First-principles data

- GaI (Fm-3m): r2SCAN+rVV10 crystallographic density D_x 4.75 g/cc, cohesive energy 2.50 eV atom⁻¹